Formula; Symmetry; Functional; K0 [GPa]
TiZrGe2Si2; F222; PET-MAD-S 1.6 (machine-learned potential); 112
FeB-type LaSi; Pnma; PET-OMAD-S (machine-learned potential); 66
Au2 Ca1 Mg1; P4/mmm; DFT (PBEsol); 71
Hf1 O4 Zn2; Cmmm; MACE-MPA-0 (machine-learned potential); 158